BaAuSn3 in I4mm, In substituting for Au, 1 in 5 by rev-vdW-DF2 (remark: doubtful: it includes the strain energy of another functional's geometry) → substitution energy 0.9 eV
B2 TiRu, yttrium incorporated on the ruthenium sublattice, 1 out of 16 by r2SCAN+SOC → substitution energy 4.6 eV
CoSn2 in I4/mcm, Zn substituting for Co, 1 in 8 by PET-OMat-S (machine-learned potential) → substitution energy 0.5 eV
HgMgSeTe in R3m, indium incorporated on the mercury sublattice, 1 out of 7 by DFT-PBEsol (remark: doubtful) → substitution energy -0.3 eV
MgZn2-type TiZn2, nickel incorporated on the zinc sublattice (12-fold site), 1 out of 24 by DFT-PBEsol → substitution energy -0.3 eV
Cd2HgS2Se in Imm2, arsenic incorporated on the selenium sublattice, 1 out of 5 by MACE-MPA-0 (machine-learned potential) → substitution energy 1.1 eV
Hf2Nb2CN3 in P4/mmm, molybdenum incorporated on the hafnium sublattice (next to 6 N), 1 out of 8 by r2SCAN+SOC (remark: doubtful) → substitution energy 2.9 eV
La2Ir4RhGe3 in C222, platinum incorporated on the iridium sublattice (site 1 of 3), 1 out of 12 by DFT-PBEsol (remark: doubtful: it relaxed to a cell whose proportions differ from the given one's by over 8%) → substitution energy -0.2 eV